Simulation summary

crystal, symmetry, theory, result
orthorhombic TiHf2CaN4, Imma, DFT-r2SCAN, DOS at EF with SOC 0.29 per eV per atom; E_coh (SOC) 6.52 eV atom⁻¹
Ir3Ga2Al, P4/mmm, DFT-r2SCAN, DOS at EF with SOC 0.23 per eV per atom
orthorhombic FeCoBiO5, Pbam, r²SCAN+U, DOS at EF with SOC 0.17 per eV per atom
tetragonal InAuAg2Mg2Sc2, P-4m2, DFT-r2SCAN, DOS at EF with SOC 0.46 per eV per atom
tetragonal AlZnHf6, P4/mmm, DFT-r2SCAN, DOS at EF with SOC 0.86 per eV per atom; E_coh (SOC) 5.31 eV atom⁻¹
monoclinic Hf2Te3S, C2/m, r²SCAN+rVV10, DOS at EF with SOC 0.11 per eV per atom
PdPt2B, Pnma, DFT-r2SCAN, DOS at EF with SOC 0.43 per eV per atom
orthorhombic Ir6ZrY5, Cmmm, DFT-r2SCAN, DOS at EF with SOC 0.38 per eV per atom; E_coh (SOC) 6.21 eV atom⁻¹
hexagonal Sn2CrTi6, P-62m, DFT-r2SCAN, DOS at EF with SOC 0.42 per eV per atom
HfTiSnC, P63mc, DFT-r2SCAN, DOS at EF with SOC 0.41 per eV per atom
tetragonal Hf2NiN2, I4/mmm, DFT-r2SCAN, DOS at EF with SOC 0.34 per eV per atom; E_coh (SOC) 6.79 eV atom⁻¹
trigonal GaMn8Hf3, P3m1, DFT-r2SCAN, DOS at EF with SOC 0.62 per eV per atom